Computed values

1. gas-phase oxidative addition Ru(PhEt) + HF → RuH(PhEt)F, PhEt: ethylbenzene: ωB97X-D3(BJ) Hirshfeld charge on the Ru in the product 0.38 e
2. Si3N4 (P31c), α-Si3N4-type structure, in shear on (11-20) along [0001], other stresses relaxed: HSE06 on r²SCAN geometries (remark: the indices depend on the axes' setting, which may be turned 180° about c from the usual one; on a coarse k-mesh that may miss the band edges) band gap (at r2SCAN's highest stress) 4.11 eV
3. GaN, pair made of a Mn atom occupying a Ga lattice site and a Zn atom occupying a Ga lattice site, lowest-energy configuration for each charge state: HSE06 hybrid DFT (remark: not checked against measurements) lowest principal value of the elastic dipole (positive if it expands the crystal) (charge -1, Fermi level at the valence band top) 0.6 eV, middle principal value of the elastic dipole (positive if it expands the crystal) (charge -1, Fermi level at the valence band top) 5.7 eV, highest principal value of the elastic dipole (positive if it expands the crystal) (charge -1, Fermi level at the valence band top) 5.9 eV
4. layered hexagonal (held flat) GaN with Ca on 8.33% of the cation sites and Hf on 8.33% of the cation sites, clamped to the wurtzite phase's (0001) plane at +2% biaxial strain, one quasi-random Ga40Ca4Hf4N48 cell: DFT-LDA (remark: not checked against measurements) lattice constant a 3.300 Å, lattice constant c 4.771 Å
5. the reaction SiCl4* → SiCl3* + Cl* on Si-terminated C54-TiSi2(111) precovered with 1.7 C6H6 per nm², 1.82 nm² cell: rev-vdW-DF2 Si-Cl distance in the transition state (breaking bond) 2.15 Å, magnitude of the transition state's imaginary frequency (rigid slab) 108 cm-1, net Bader charge on the adsorbate in the transition state -0.33 e, zero-point correction to the forward barrier -0.03 eV
6. In-Ga-Zn oxide (amorphous, 1:1:2 metal atomic ratio), O atom (bonded to 2 In and 2 Zn; 3.05 Å from the defect) at an O vacancy holding two H (charge +2; as one H on metal and a hydroxyl; the missing O was bonded to 1 In, 1 Ga and 2 Zn; nearest metals Zn at 2.0 Å, Zn at 2.0 Å, In at 2.2 Å, Ga at 2.4 Å and Zn at 3.4 Å): HSE06 on r²SCAN geometries (remark: such values missed their lab check; a learned potential made the glass) quadrupole coupling C_Q of ¹⁷O -2.86 MHz
7. CF2 adsorbed on bare WC(0001), ending in W, coverage 1.14 per nm², intact: vdW-DF2 (remark: the same calculation in r2SCAN+rVV10 missed its lab check; at best metastable, as a reacted form is lower in r2SCAN+rVV10) adsorption energy (negative if bound) -2.20 eV
8. 4H-SiC, pair made of a Si monovacancy and interstitial F, 4H polytype, charge -3, on the Si site with 4 C at 1.88 to 1.89 Å, atom: C with 3 Si at 1.76 to 1.77 Å, 2.5 Å from the defect: r²SCAN ΔSCF (remark: such values missed their lab check) core-level C 1s binding-energy shift (relative to the same site in the perfect crystal) -3.16 eV, core-level C 1s binding-energy shift (relative to the mean over C's sites in the perfect crystal) -3.19 eV, initial-state part of the C 1s shift (relative to the same site in the perfect crystal) -2.96 eV, final-state (screening) part of the C 1s shift (relative to the same site in the perfect crystal) -0.20 eV
9. wurtzite BeO (P63mc), Cl on O's site next to a vacancy of O, in the lowest form on its migration path: r2SCAN meta-GGA (remark: the pair may not be bound; a rival form or path lies close; not checked against measurements) lowest principal value of the elastic dipole (positive if it expands the crystal) (charge +3, Fermi level at the valence band top) 20.4 eV, middle principal value of the elastic dipole (positive if it expands the crystal) (charge +3, Fermi level at the valence band top) 20.9 eV, highest principal value of the elastic dipole (positive if it expands the crystal) (charge +3, Fermi level at the valence band top) 36.4 eV
10. NiAl (Pm-3m), cleavage on the (210) plane, cut between atomic planes 0.64 Å apart, with Ni outermost on one side and Al on the other: r2SCAN meta-GGA (remark: r2SCAN probably overstates the clean faces' magnetism) largest atomic magnetic moment (rigidly separated, far apart) 0.35 μB
11. vacancy on the C site near the SiO2-on-4H-SiC(11-20) interface, at a depth of 0.7 Å in the 4H-SiC from interface 1, site bound to 4 Si: TASK (remark: one site in one model; shallow levels aren't counted; the defect moves or rebonds away from this site; includes a wider rearrangement of the stack) stable charge with the Fermi level at the VBM of 4H-SiC 2 e, stable charge with the Fermi level at the CBM of 4H-SiC -2 e
12. NiSi2 (Fm-3m), N trapped at a vacancy of Si, N next to 3 Si and 1 Ni, including the vacancy's formation, N taken from NH3 with release of H2, removed Si referred to the pure element: PBEsol on rescaled r²SCAN geometries (remark: not checked against measurements) solution energy (without zero-point energy) 3.19 eV, solution energy (with zero-point energy from r2SCAN) 2.79 eV
13. amorphous In-Ga-Zn oxide (In:Ga:Zn = 3:1:2), nearest metal to an H on metal at an O vacancy holding two H (charge 0): LAK ΔSCF on r²SCAN geometries (remark: not checked against measurements; a learned potential made the glass; some sites include a lasting rearrangement of the glass) core-level Zn 2p binding-energy shift (relative to its element's mean in the defect-free film, mean over 5 sites where that is Zn) -0.01 eV, core-level Zn 2p binding-energy shift (relative to its element's mean in the defect-free film, lowest of 5 sites where that is Zn) -0.35 eV, core-level Zn 2p binding-energy shift (relative to its element's mean in the defect-free film, highest of 5 sites where that is Zn) 0.52 eV, scatter (1σ) of the core-level Zn 2p binding-energy shift (over 5 sites where that is Zn) 0.32 eV
14. one Pb atom on suspended single-layer 1T-HfS2 with a closest-spaced pair of V_S, one per face, as adsorbed: r²SCAN+rVV10 Bader charge of Pb 0.39 e, shortest Pb-S distance 2.76 Å, shortest Pb-Hf distance 3.30 Å
15. substrate-free ZrO2 film 5 cation layers thick, cut parallel to the (111) plane of the non-polar Pbcn crystal, orientation given for a 5.0 × 5.6 × 5.2 Å bulk cell, each surface carrying 1 adsorbed HF per 48 Å²: LDA on r²SCAN+rVV10 geometries (remark: not checked against measurements; the Pbcn crystal isn't quite a minimum; it may have no barrier to the lower form; only metastable) surface energy (mean of both faces, relative to the crystal and free HF at 0 K) 0.51 J/m2
16. hydroxylated rutile SnO2(110) slab (OH_t = 4.7 nm⁻², OH_b = 4.7 nm⁻²) after OH→Br exchange of 2.3 nm⁻², simulation cell with a 1.29 nm² cross-section parallel to the surface: RPBE//r²SCAN+rVV10 (remark: sensitive to the slab's thickness) shift of the vacuum level from the unmodified surface (against the potential deep in the slab) 0.47 eV
17. SiO2 on the polar faces of GaN, Si atom (bonded to 3 O at 1.62 to 1.65 Å and 1 Ga at 2.48 Å; 1.7 Å from the defect's centre; 1.7 Å into the amorphous SiO2 from the interface at the Ga face (0001) of GaN) at an O vacancy (charge 0; 0.7 Å into the amorphous SiO2 from the interface at the Ga face (0001) of GaN) in a stack: PBEsol ΔSCF on HSE06 geometries (remark: atoms' shifts narrowly missed their lab check; one small model of the interface; the frozen core made Si's shifts 12% too large in test molecules) core-level Si 2p binding-energy shift (relative to the mean line inside the amorphous SiO2 without the defect) -1.46 eV, initial-state part of the Si 2p shift (relative to the mean line inside the amorphous SiO2 without the defect) -0.45 eV, final-state (screening) part of the Si 2p shift (relative to the mean line inside the amorphous SiO2 without the defect) -1.01 eV
18. In-Ga-Zn oxide (amorphous, 1:3:6 metal atomic ratio), O atom (bonded to 2 In, 1 Ga and 1 Zn; 2.99 Å from the defect) at an O vacancy (charge 0; the missing O was bonded to 3 In and 1 Zn; nearest metals In at 2.0 Å, Zn at 2.4 Å, In at 2.5 Å, In at 2.5 Å and In at 3.0 Å): LAK on r²SCAN geometries (remark: such values missed their lab check; a learned potential made the glass; it may ionize in a larger cell) quadrupole coupling C_Q of ¹⁷O 1.78 MHz
19. HfSiO4 (I4_1/amd), Fe atom occupying a Hf lattice site, charge -1, spin 5/2, about D2d symmetry, nucleus: O with 1 Si at 1.62 Å, 1 Fe at 2.07 Å and 1 Hf at 2.23 Å, 2.07 Å from the atom with the most spin, mean of 4 alike: r²SCAN on HSE06 geometries net spin on the atom (in its Voronoi cell) 0.089 electrons
20. amorphous InGaZnO4, Zn atom (neighbours O at 1.89, 1.91 and 2.05 Å; H at 1.82 Å; nearest metal Zn at 3.17 Å; 1.82 Å from the defect) at an O vacancy with one H 2.7 Å away (charge 0; as H on metal; the missing O was bonded to 1 In, 1 Ga and 1 Zn; the metals nearest to the vacant site are In at 2.0 Å, Zn at 2.1 Å, Zn at 2.3 Å, Zn at 3.1 Å and In at 3.2 Å): r2SCAN meta-GGA (remark: not checked against measurements; a learned potential made the glass; the structure isn't a minimum in HSE06; it may ionize in a larger cell; the isotropic part lacks core polarization; this form is never the stable one in HSE06) isotropic ⁶⁷Zn hyperfine coupling 8.5 MHz, principal ⁶⁷Zn hyperfine value (smallest in size) 6.0 MHz, principal ⁶⁷Zn hyperfine value (middle in size) 6.8 MHz, principal ⁶⁷Zn hyperfine value (largest in size) 12.6 MHz
21. In-Ga-O in the amorphous phase (In:Ga at. ratio 1:2), O atom (bonded to 4 Ga; 3.60 Å from the defect) at interstitial H (charge +1; as a hydroxyl; nearest metals Ga at 2.3 Å, Ga at 2.7 Å, In at 2.7 Å, Ga at 2.8 Å and Ga at 2.9 Å): r2SCAN meta-GGA (remark: not checked against measurements; a learned potential made the glass; includes a lasting rearrangement of the glass; without the cell's charged background, about 0.2 eV higher per unit of positive charge; with the core hole its sign may differ) initial-state O 1s binding-energy shift (relative to its element's mean in the defect-free film) 0.65 eV, initial-state O 1s binding-energy shift (relative to the same atom without the defect) -0.10 eV
22. atomic carbon adsorbed as a layer on Rh(100), 1.16 nm² of surface per periodic cell: RPBE//rev-vdW-DF2 mean formation energy per adsorbate (0.9 per nm², against CH4(g) and H2(g)) 1.02 eV, mean formation energy per adsorbate (3.4 per nm², against CH4(g) and H2(g)) 1.09 eV, mean formation energy per adsorbate (5.2 per nm², against CH4(g) and H2(g)) 1.22 eV, mean formation energy per adsorbate (6.9 per nm², against CH4(g) and H2(g)) 1.28 eV, mean formation energy per adsorbate (8.6 per nm², against CH4(g) and H2(g)) 1.46 eV, mean formation energy per adsorbate (10.3 per nm², against CH4(g) and H2(g)) 1.56 eV
23. Ga-Zn-O in the amorphous phase (Ga:Zn at. ratio 1:2), Zn atom (bonded to 3 O and 2 H; to 4 O without the defect; 1.70 Å from the defect) at an O vacancy holding two H (charge 0; as two H on metals; the missing O was bonded to 2 Ga and 1 Zn; nearest metals Zn at 1.7 Å, Ga at 2.3 Å, Ga at 2.3 Å, Zn at 3.4 Å and Ga at 3.4 Å): LAK on r²SCAN geometries (remark: such values missed their lab check; a learned potential made the glass) quadrupole coupling C_Q of ⁶⁷Zn 12.3 MHz
24. 2-atom Ir cluster on Ge(100)-(2×1):H with one H on each dimer atom, most stable structure found, including reactions with the surface: r²SCAN+rVV10 (remark: it reacts with the surface, and a lower structure may well be missing) shortest Ir-Ir distance within the cluster 2.86 Å, shortest distance to a surface H atom 1.54 Å, net Bader charge on the cluster -1.05 e, adhesion energy against the free cluster frozen in this shape (positive if bound) 10.26 eV
25. gaseous Si(NEtMe)(OMe)2, name: (ethylmethylamido)dimethoxosilicon: G0W0@ωB97X-D3(BJ)//ωB97X-D3(BJ) (remark: not checked against measurements) binding energy of occupied level 1 (counted from the highest, with levels of like energy grouped) 7.5 eV, binding energy of occupied level 2 (counted from the highest, with levels of like energy grouped) 8.7 eV, binding energy of occupied level 3 (counted from the highest, with levels of like energy grouped) 9.4 eV, binding energy of occupied level 4 (counted from the highest, with levels of like energy grouped) 10.8 eV, binding energy of occupied level 5 (counted from the highest, with levels of like energy grouped) 11.1 eV, binding energy of occupied level 6 (counted from the highest, with levels of like energy grouped) 11.6 eV
26. Se_N substitutional at a three-Ga-backed N dangling-bond site near the Al2SiO5/GaN(0001) interface, 1.2 Å inside GaN from interface 2, Al2SiO5/GaN on the (000-1) N face: HSE06 hybrid DFT (remark: one site in one model) net spin moment (charge state 0) 0.00 μB, length of the Se atom's shortest bond, to Ga (charge state 0) 2.340 Å, intrinsic atomic orbital (IAO) charge of the Se atom (charge state 0) -0.03 e
27. amorphous In-Ga oxide (In:Ga = 1:5), O atom (bonded to 1 In and 2 Ga at 1.86 to 2.11 Å), defect-free, quenched sample 6: LAK on r²SCAN geometries (remark: such values missed their lab check; a learned potential made the glass) quadrupole coupling C_Q of ¹⁷O 5.25 MHz
28. rutile GeO2, Cd atom occupying a Ge lattice site, charge -1, spin 1/2, about D2h symmetry, nucleus: Ge with 6 O at 1.87 to 1.91 Å, 5.76 Å from the atom with the most spin, mean of 2 alike: HSE06 hybrid DFT (remark: the isotropic part lacks core polarization) isotropic ⁷³Ge hyperfine coupling a 1.18 MHz, axial ⁷³Ge hyperfine coupling b (A∥ = a + 2b) -0.02 MHz
29. hydroxylated monoclinic HfO2(-111) surface with terminal and bridging OH densities of 2.3 and 2.3 nm⁻², respectively, reaction O-H* + Fe(iPr-amd)2 → O-Fe(iPr-amd)* + HiPr-amd (first ligand exchange; iPr-amd = N,N'-diisopropylacetamidinato), cell cross-section 1.31 nm² parallel to the surface: ωB97M-V//r²SCAN+rVV10 (remark: r2SCAN+rVV10 missed its lab check on barriers) overall barrier (largest rise from any state to a later one, desorption included) 1.58 eV
30. In-Zn-O in the amorphous phase (In:Zn at. ratio 1:2), O atom (bonded to 2 In and 2 Zn; 3.67 Å from the defect) at an O vacancy (charge +2; the missing O was bonded to 2 In and 2 Zn; nearest metals Zn at 2.2 Å, In at 2.5 Å, Zn at 2.6 Å, In at 2.6 Å and Zn at 3.3 Å): LAK on r²SCAN geometries (remark: such values missed their lab check; a learned potential made the glass) quadrupole coupling C_Q of ¹⁷O -2.14 MHz
31. AP-stacked bilayer GeI2 along the sliding path from AbC AcB to AbC BaC, stacking listed bottom to top, anions in uppercase: rev-vdW-DF2 (remark: the same calculation in r2SCAN+rVV10 missed its lab check; sensitive to the choice of valence shells) width of a shear domain wall (Frenkel-Kontorova model) 2.89 nm
32. RuF5* → RuF4* + F* over RuSi(110) in the CsCl structure type, Ru/Si-terminated, carrying 16.5 Ru/nm², 0.97 nm² of surface per periodic cell: rev-vdW-DF2 Ru-F distance in the transition state (breaking bond) 2.69 Å, magnitude of the transition state's imaginary frequency (rigid slab) 136 cm-1, net Bader charge on the adsorbate in the transition state -1.58 e, zero-point correction to the forward barrier -0.04 eV